DFT results

Formula & Symmetry & Case & Theory & Result \\
\hline
tin silicide Sn3Si5 & Cm, no. 8 & uniaxially strained by -3.6% along [100] & DFT-LDA & maximum first-shell Sn–neighbour separation r_max 2.710 Å; mean ε_trans 0.812 % \\
tin platinum sulfide SnPtS4 & P2/m, no. 10 & (100) plane strained biaxially by +2% & PBE+D3(BJ) & maximum first-shell Sn–neighbour separation r_max 2.602 Å; ε⊥ (normal to the (100) plane) -3.100 % \\
Sn5Ge4Si & Cm & +3% uniaxial strain along [010] & DFT (r2SCAN) & maximum first-shell Sn–neighbour separation r_max 2.836 Å; mean ε_trans -0.665 % \\
Sn4Se5S3 & Cm & -0.5% uniaxial strain along [100] & DFT (PBE) & maximum first-shell Sn–neighbour separation r_max 2.750 Å; mean ε_trans 0.110 % \\
SnGe3Te4 & Pm, no. 6 & (001) plane strained biaxially by -3% & rev-vdW-DF2 & maximum first-shell Sn–neighbour separation r_max 3.179 Å; ε⊥ (normal to the (001) plane) 0.800 % \\
SnSiO4 & Pnc2, no. 30 & - & DFT (PBE) & maximum first-shell Sn–neighbour separation r_max 2.128 Å \\
orthorhombic Ag3Sn & - & (001) plane strained biaxially by -0.75% & DFT (PBE) & maximum first-shell Sn–neighbour separation r_max 3.060 Å; ε⊥ (normal to the (001) plane) 1.135 % \\
hafnium zirconium tin sulfide HfZr2SnS8 & C2/m, no. 12 & (001) plane strained biaxially by -1.5% & DFT (PBE) & maximum first-shell Sn–neighbour separation r_max 2.606 Å; ε⊥ (normal to the (001) plane) 0.617 % \\